DFT results

r²SCAN predicts that Mg solute in the Σ19 (331)/[1-10] symmetrical tilt grain boundary of fcc Cu (solute coverage of one atom per 1.11 nm²) (remark: this method missed its lab check) has a segregation energy from a substitutional site in bulk Cu (negative if bound) (most stable site) of -0.35 eV.